When Ca2PdZn4Ga3 [P-4m2] is calculated with r2SCAN, the modulus of rigidity (G) is 19.7 GPa, the elastic modulus (E) is 54.0 GPa and the AU is 1.1. When the lanthanum iron oxide La2Fe2O7 [Fd-3m, no. 227] is calculated with r2SCAN, the TC is 190 K, the magnetic ordering temperature in the mean-field approximation is 269 K, the ΘCW is 269 K, the energy span of the magnon dispersion is 54 meV, the spin wave stiffness D is 70 meV Å² and the exchange stiffness constant is 1.6 pJ/m. We ran r2SCAN with spin–orbit coupling on the Mg-Rh-Pd compound MgRhPd6 [P4/mmm, no. 123] and found that its anisotropy constant K is 0.95 MJ/m³, its magnetic anisotropy energy (MAE) is 0.71 meV per magnetic atom, its μ₀H_a is 8.7 T, its hardness parameter κ is 4.00 and its theoretical maximum energy product is 15 kJ/m³. When Rb2Mo(IO3)6 [R-3] is calculated with r2SCAN with spin–orbit coupling, the anisotropy constant K is -0.62 MJ/m³ and the magnetic anisotropy energy (MAE) is -1.7 meV per magnetic atom. When the Sr-Cu compound Sr5Cu [Cm, no. 8] is calculated with r2SCAN, the main component Vzz of the EFG tensor at Cu is -2.23 ×10²¹ V/m², the asymmetry parameter η of the Cu EFG tensor is 0.19, the abs(CQ) for Cu is 11.9 MHz and the highest zero-field quadrupole resonance frequency of the Cu nuclei is 5.97 MHz. We ran r2SCAN on the lithium iridium oxide Li2IrO3 [C2/c, no. 15] and found that its me* (DOS) is 18 m_0, its conduction-band effective DOS at 300 K is 1.9e+21 cm⁻³, its energy distance from the lowest conduction band to the next is 0.00 eV, its valence-band hole effective mass is 13 m_0, its DOS effective mass m*_DOS (holes) is 17 m_0 and its hole effective density of states (Nv) at 300 K is 1.8e+21 cm⁻³. We ran r2SCAN+rVV10 on Y8SeS3 [R-3m] and found that its main component Vzz of the EFG tensor at Se is 2.14 ×10²¹ V/m², its main component Vzz of the EFG tensor at S is 0.75 ×10²¹ V/m², its asymmetry parameter η of the S EFG tensor is 0.72, its abs(CQ) for S is 1.25 MHz and its highest zero-field quadrupole resonance frequency of the S nuclei is 0.676 MHz. We ran r2SCAN on Zn on GaAs(001) and found that its specific interfacial energy is 0.45 J m-2. We ran r2SCAN on the 197Au Mössbauer parameters of Ba-Pd-Au compound Ba8PdAu2 [C2/m, no. 12] and found that its Au quadrupole splitting is -0.73 mm/s, its main component Vzz of the EFG tensor at Au is -6.79 ×10²¹ V/m² and its asymmetry parameter η of the Au EFG tensor is 0.19. When O-site Cl (ClO) in scheelite-type BaWO4 is calculated with r2SCAN with HSE06 band edges, the transition level ε(+/0) measured from the VBM is 4.09 eV, the transition level ε(+/0) measured down from the CBM is 2.23 eV, the transition level ε(0/−) measured from the VBM is 5.42 eV and the transition level ε(0/−) measured down from the CBM is 0.90 eV. When a vertical PtSTe/SnS heterostructure of monolayers is calculated with r2SCAN+rVV10, the dipole-induced potential step at the interface is 0.009 eV. When Pt2In2Ga [Immm] is calculated with r2SCAN, the main component Vzz of the EFG tensor at Pt is -16.5 ×10²¹ V/m² and the asymmetry parameter η of the Pt EFG tensor is 0.03. We ran r2SCAN with spin–orbit coupling on the Ti-Co-Ni compound Ti4Co5Ni [P4/mmm, no. 123] and found that its anisotropy constant K is -0.047 MJ/m³ and its magnetic anisotropy energy (MAE) is -0.0062 meV per magnetic atom. When the Co-Ru-Ga compound CoRu4Ga5 [P4/mmm, no. 123] is calculated with r2SCAN with spin–orbit coupling, the anisotropy constant K is 0.079 MJ/m³ and the magnetic anisotropy energy (MAE) is 0.065 meV per magnetic atom. When the Mn-Ni-Al compound Mn3NiAl4 [Pmmm, no. 47] is calculated with r2SCAN with spin–orbit coupling, the anisotropy constant K is 0.0075 MJ/m³ and the magnetic anisotropy energy (MAE) is 0.0016 meV per magnetic atom. When RbVO2(IO3)2 [P-1, no. 2] is calculated with r2SCAN, the rms vibrational amplitude of rubidium along a single axis at T = 0 K is 0.055 angstrom, the rms vibrational amplitude of vanadium along a single axis at T = 0 K is 0.044 angstrom, the rms vibrational amplitude of iodine along a single axis at T = 0 K is 0.038 angstrom and the rms vibrational amplitude of oxygen along a single axis at T = 0 K is 0.067 angstrom. We ran r2SCAN on Rb2GaTe3O12 [R-3m, no. 166] and found that its spin wave stiffness D is 634 meV Å² and its exchange stiffness constant is 0.98 pJ/m. We ran r2SCAN on the 193Ir Mössbauer spectrum of IrGaAl4 [I41/amd] and found that its Ir quadrupole splitting is 0.06 mm/s, its main component Vzz of the EFG tensor at Ir is 0.40 ×10²¹ V/m² and its asymmetry parameter η of the Ir EFG tensor is 0.00. We ran r2SCAN+U on CuIrAsO6 [C2/c, no. 15] and found that its abs(CQ) for Ir is 174 MHz and its highest zero-field quadrupole resonance frequency of the Ir nuclei is 87.8 MHz. When the calcium silver antimonide CaAgSb [Pnma, no. 62] is calculated with GW (G0W0@HSE06), the computed band gap is 0.74 eV. We ran r2SCAN+rVV10 on the hafnium telluride HfTe2 [P63mc, no. 186] and found that its daylight transmittance of a 10 nm film is 45 %. When the Ni-Ir compound Ni3Ir [C2/m, no. 12] is calculated with r2SCAN with spin–orbit coupling, the orbital moment μL of Ir for spins parallel to [0.05 0 1] is 0.067 μ_B and the orbital moment μL of Ir for spins parallel to [1 0 0.16] is 0.062 μ_B. We ran r2SCAN with HSE06 band edges on interstitial Ca in CaSnO3 [R-3] (in the growth that favours it most) and found that its defect formation energy at mid-gap is 0.94 eV. When the strontium indium nitride Sr9In4N [I4/m, no. 87] is calculated with r2SCAN, the main component Vzz of the EFG tensor at In is 9.05 ×10²¹ V/m², the asymmetry parameter η of the In EFG tensor is 0.10, the abs(CQ) for In is 169 MHz, the highest zero-field quadrupole resonance frequency of the In nuclei is 28.1 MHz, the main component Vzz of the EFG tensor at N is 2.49 ×10²¹ V/m² and the asymmetry parameter η of the N EFG tensor is 0.00. When Cs2PtTeO6 [P-3m1, no. 164] (at 300 K) is calculated with r2SCAN, the κ-weighted median phonon group velocity for transport along the least conductive direction is 1.2 km s⁻¹ and the median relaxation time τ of the heat carriers in the most thermally resistive direction is 4.4 ps. When the cobalt tantalum telluride CoTaTe2 [P21/c, no. 14] is calculated with r2SCAN (remark: With all its spins parallel, the crystal lies 21 meV per spin above this order in r2SCAN+rVV10, which is far less than in the model. So its spins don't follow the model, and none of these values can be relied on), the AFM ordering temperature (TN) is 160 K, the ΘCW is -231 K and the slowest spin-wave velocity vsw is 18 km s⁻¹. When the Nb-Fe-Ir compound Nb3Fe8Ir [P3m1, no. 156] is calculated with r2SCAN with spin–orbit coupling, the μ_orb of Ir (spins ∥ c) is 0.134 μ_B and the m_orb(Ir) for M ∥ a is 0.135 μ_B. We ran r2SCAN on the 189Os Mössbauer parameters of strontium aluminum osmium oxide SrAlOsO6 [P312, no. 149] and found that its eQV_zz(Os) is -24.76 mm/s, its main component Vzz of the EFG tensor at Os is -34.8 ×10²¹ V/m² and its asymmetry parameter η of the Os EFG tensor is 0.10. When AgRhAsO6 [P-31c] is calculated with HSE06, the magnitude of the largest Rh magnetic moment within atomic spheres is 0.95 μ_B, the magnitude of the largest Ag magnetic moment within atomic spheres is 0.54 μ_B and the magnitude of the largest O magnetic moment within atomic spheres is 0.24 μ_B. When the strontium iridium oxide Sr3Ir2O7 [P2/c, no. 13] is calculated with r2SCAN shifted to the HSE06 gap, the real refractive index (589 nm) is 1.18. We ran r2SCAN on the Ni-Pd-Au compound Ni2Pd6Au [C2/m, no. 12] and found that its abs(CQ) for Au is 35.1 MHz and its highest zero-field quadrupole resonance frequency of the Au nuclei is 18.5 MHz. When the Sc-Hf-Fe-Ir compound ScHfFeIr [F-43m, no. 216] is calculated with r2SCAN with spin–orbit coupling, the μ_orb of Fe (spins ∥ c) is 0.007 μ_B, the μ_orb of Ir (spins ∥ c) is 0.018 μ_B, the m_orb(Fe) for M ∥ a is 0.013 μ_B and the m_orb(Ir) for M ∥ a is 0.012 μ_B.